First-principles data

Formula & Symmetry & Case & Theory & Remark & Result \\
\hline
antimonselite (Sb2Se3) & - & copper interstitial (Cu_i) & r²SCAN+rVV10 with HSE06 band edges & a lower state may be missing; less sure for a partly filled d or f shell; a charge may not be stable & (+3/+1) transition level above the valence band 0.08 eV; (+3/+1) transition level below the conduction band 1.33 eV \\
amorphous oxide with a metal composition of In:Ga:Zn = 2:1:1 & - & Zn atom (bonded to 4 O; 2.59 Å from the defect) at interstitial H (charge +1; as a hydroxyl; nearest metals Zn at 2.6 Å, In at 2.7 Å, In at 3.0 Å, In at 3.0 Å and In at 3.0 Å) & HSE06 on r²SCAN geometries & such values missed their lab check; a learned potential made the glass; includes a lasting rearrangement of the glass; the sign means little, as η is near 1 & QCC C_Q for Zn-67 -17.2 MHz \\
Sc-site Co at the coincidence interface of Al3Sc(111) on O-terminated α-quartz SiO2(0001) & - & solute substitution for Sc at a distance of 2.9 Å from the interface plane, one solute per 0.87 nm², 3:4 surface-cell coincidence, 30° rotation, strain on SiO2 1.7% and 1.7% & r2SCAN meta-GGA & not checked against measurements; an idealized interface, with no sites tried inside the SiO2; the partner has distorted; a lower structure may exist & segregation energy relative to a substitutional site in bulk Al3Sc (negative = favorable segregation) -0.67 eV \\
bare MgO(100) & - & one impact of a neutral 25 eV H atom, incident along the normal, aimed at a point 0.1 Å from the highest Mg atom, on a line that passes 0.10 Å from Mg at the top and 0.09 Å from O 2.1 Å below the top, slab at 0 K & r²SCAN molecular dynamics & not checked against measurements; the pseudopotentials make the closest collision's repulsion too high; one trajectory, not a mean & final translational energy E_f of scattered H 21.62 eV; E_f/E_i of the scattered H 86.5 %; angle of emergence of the backscattered H from the normal 26 degrees; change in flight direction of the H projectile on reflection 154 degrees \\
atomic Cl adsorbed on Al/Ni-terminated NiAl(110) precovered with 3.2 CH3CH(CH2)CH3 per nm² & - & 0.94 nm² cell & optB88-vdW//rev-vdW-DF2 & the same calculation in rev-vdW-DF2 missed its lab check on clean surfaces & chemisorption or physisorption energy (negative if bound) -3.53 eV; weakening of adsorption relative to the clean surface (positive if weaker) -0.24 eV \\
trigonal YOF & - & rhodium atom occupying an yttrium lattice site (Rh_Y), each chemical potential set to the energy per atom of the pure element & HSE06 hybrid DFT & a hybrid suits this metal reservoir poorly; not checked against measurements & energy of defect formation with the Fermi level at the gap centre 9.22 eV; lowest-formation-energy charge state at midgap -1 e; formation energy at the VBM for charge state +3 5.85 eV; formation energy at the VBM for charge state +2 6.00 eV; formation energy at the VBM for charge state +1 7.71 eV; formation energy at the VBM for charge state 0 9.83 eV \\
HfSiO4 & I41/amd & silicon-lanthanum pair (Si_Hf–La_Hf), lowest-energy configuration for each charge state & r2SCAN meta-GGA & not checked against measurements & (−1/−2) double acceptor level above the valence band 4.57 eV; ∂(ε(-1/-2) − E_VBM)/∂P 76 meV/GPa; ∂(E_CBM − ε(-1/-2))/∂P -51 meV/GPa \\
rhombohedral LaAlO3 & R-3c & vanadium atom occupying an aluminum lattice site, lowest-energy configuration for each charge state & DD-r²SCAN & not checked against measurements & (+2/+1) double donor level above the valence band 1.87 eV \\